tetragonal SrRhPdSb2 (P4/nmm, tetragonal) by DFT (r2SCAN) → absorption cross section per unit volume of a small sphere in water from 400 to 700 nm 31 μm²/μm³, absorption cross section per unit volume of a small sphere in water from 700 to 1350 nm 7.0 μm²/μm³
tetragonal LuZnSn2 (P4/nmm, tetragonal) by DFT (r2SCAN) → absorption cross section per unit volume of a small sphere in water from 400 to 700 nm 10 μm²/μm³, absorption cross section per unit volume of a small sphere in water from 700 to 1350 nm 5.8 μm²/μm³
monoclinic Rh6SiB3 (P2_1/m, monoclinic) by DFT (r2SCAN) → absorption cross section per unit volume of a small sphere in water from 400 to 700 nm 18 μm²/μm³, absorption cross section per unit volume of a small sphere in water from 700 to 1350 nm 5.5 μm²/μm³
Pd6InAl (P4/mmm) by DFT (r2SCAN) → absorption cross section per unit volume of a small sphere in water from 400 to 700 nm 15 μm²/μm³, absorption cross section per unit volume of a small sphere in water from 700 to 1350 nm 4.8 μm²/μm³
cubic SrYMgIn (F-43m, cubic) by DFT (r2SCAN) → absorption cross section per unit volume of a small sphere in water from 400 to 700 nm 20 μm²/μm³, absorption cross section per unit volume of a small sphere in water from 700 to 1350 nm 6.2 μm²/μm³
tetragonal MgPd15In4 (P4/mmm, tetragonal) by DFT (r2SCAN) → absorption cross section per unit volume of a small sphere in water from 400 to 700 nm 17 μm²/μm³, absorption cross section per unit volume of a small sphere in water from 700 to 1350 nm 5.2 μm²/μm³
monoclinic Sc2Ni2Al (C2/c, monoclinic) by DFT (r2SCAN) → absorption cross section per unit volume of a small sphere in water from 400 to 700 nm 18 μm²/μm³, absorption cross section per unit volume of a small sphere in water from 700 to 1350 nm 5.3 μm²/μm³
rhombohedral Sc2Mg2Zn15 (R-3m, rhombohedral) by DFT (r2SCAN) → absorption cross section per unit volume of a small sphere in water from 400 to 700 nm 9.1 μm²/μm³, absorption cross section per unit volume of a small sphere in water from 700 to 1350 nm 4.4 μm²/μm³
tetragonal Ho2CdGe2 (P4/mbm, tetragonal) by DFT (r2SCAN) → absorption cross section per unit volume of a small sphere in water from 400 to 700 nm 11 μm²/μm³, absorption cross section per unit volume of a small sphere in water from 700 to 1350 nm 5.0 μm²/μm³
tetragonal Hf2NbNi (P4/mmm, tetragonal) by DFT (r2SCAN) → absorption cross section per unit volume of a small sphere in water from 400 to 700 nm 17 μm²/μm³, absorption cross section per unit volume of a small sphere in water from 700 to 1350 nm 3.4 μm²/μm³
orthorhombic LaZn7Al5 (Imm2, orthorhombic) by DFT (r2SCAN) → absorption cross section per unit volume of a small sphere in water from 400 to 700 nm 8.2 μm²/μm³, absorption cross section per unit volume of a small sphere in water from 700 to 1350 nm 2.3 μm²/μm³
Ru5Al6 (Immm) by DFT (r2SCAN) → absorption cross section per unit volume of a small sphere in water from 400 to 700 nm 21 μm²/μm³, absorption cross section per unit volume of a small sphere in water from 700 to 1350 nm 6.6 μm²/μm³
orthorhombic Ba4Au3Ge (Pmm2, orthorhombic) by DFT (r2SCAN) → absorption cross section per unit volume of a small sphere in water from 400 to 700 nm 27 μm²/μm³, absorption cross section per unit volume of a small sphere in water from 700 to 1350 nm 9.5 μm²/μm³
tetragonal FeRh4PdGa2 (P4/mmm, tetragonal) by DFT (r2SCAN) → absorption cross section per unit volume of a small sphere in water from 400 to 700 nm 11 μm²/μm³, absorption cross section per unit volume of a small sphere in water from 700 to 1350 nm 3.4 μm²/μm³
orthorhombic LaMg5Ir2 (Immm, orthorhombic) by DFT (r2SCAN) → absorption cross section per unit volume of a small sphere in water from 400 to 700 nm 21 μm²/μm³, absorption cross section per unit volume of a small sphere in water from 700 to 1350 nm 4.7 μm²/μm³
monoclinic Mo3Al4Ge2 (C2, monoclinic) by DFT (r2SCAN) → absorption cross section per unit volume of a small sphere in water from 400 to 700 nm 8.9 μm²/μm³, absorption cross section per unit volume of a small sphere in water from 700 to 1350 nm 4.9 μm²/μm³
orthorhombic MgIrCuZn (Pmmm, orthorhombic) by DFT (r2SCAN) → absorption cross section per unit volume of a small sphere in water from 400 to 700 nm 18 μm²/μm³, absorption cross section per unit volume of a small sphere in water from 700 to 1350 nm 5.5 μm²/μm³
tetragonal CaHfNi4Si4 (P4/mmm, tetragonal) by DFT (r2SCAN) → absorption cross section per unit volume of a small sphere in water from 400 to 700 nm 22 μm²/μm³, absorption cross section per unit volume of a small sphere in water from 700 to 1350 nm 6.5 μm²/μm³
monoclinic La4SiBiTe2 (P2/m, monoclinic) by r2SCAN+rVV10 → absorption cross section per unit volume of a small sphere in water from 400 to 700 nm 12 μm²/μm³, absorption cross section per unit volume of a small sphere in water from 700 to 1350 nm 5.0 μm²/μm³
orthorhombic SrInGa (Imm2, orthorhombic) by DFT (r2SCAN) → absorption cross section per unit volume of a small sphere in water from 400 to 700 nm 10 μm²/μm³, absorption cross section per unit volume of a small sphere in water from 700 to 1350 nm 3.8 μm²/μm³
orthorhombic Ta2Ru5Rh (Pbam, orthorhombic) by DFT (r2SCAN) → absorption cross section per unit volume of a small sphere in water from 400 to 700 nm 8.4 μm²/μm³, absorption cross section per unit volume of a small sphere in water from 700 to 1350 nm 3.7 μm²/μm³
Ba2Zn3Sn (Fmmm) by DFT (r2SCAN) → absorption cross section per unit volume of a small sphere in water from 400 to 700 nm 23 μm²/μm³, absorption cross section per unit volume of a small sphere in water from 700 to 1350 nm 7.9 μm²/μm³
BaCaMg (I4mm) by DFT (r2SCAN) → absorption cross section per unit volume of a small sphere in water from 400 to 700 nm 44 μm²/μm³, absorption cross section per unit volume of a small sphere in water from 700 to 1350 nm 6.6 μm²/μm³
monoclinic Ca2Ru2As2N (C2/m, monoclinic) by DFT (r2SCAN) → absorption cross section per unit volume of a small sphere in water from 400 to 700 nm 16 μm²/μm³, absorption cross section per unit volume of a small sphere in water from 700 to 1350 nm 5.8 μm²/μm³